DFT results

| compound | system | theory | remark | net per-cycle Ru growth at 400 °C [atoms/nm²] |
|---|---|---|---|---|
| Ru thermal ALD on Ru(0001) with Ru(acac)2(CO)2 as precursor and N2H4 as co-reactant | doses: 10 Pa for 2 s then 100 Pa for 10 s, with 5 s purges, acac: acetylacetonate | a mean-field microkinetic model on r2SCAN+rVV10//rev-vdW-DF2 (worse than guessing on published processes) | this model missed its lab check; the model has no sink for the precursor's carbon, so any that stays limits growth; self-limited growth | 2.1 |